Computed values

Calculations on a Ta atom (bonded to 5 O) of gaseous pentamethoxotantalum (Ta(OMe)5) (isolated, in vacuum) with r²SCAN+rVV10 yield a minimum Ta–O bond length of 1.89 Å and a maximum Ta–O bond length of 1.92 Å.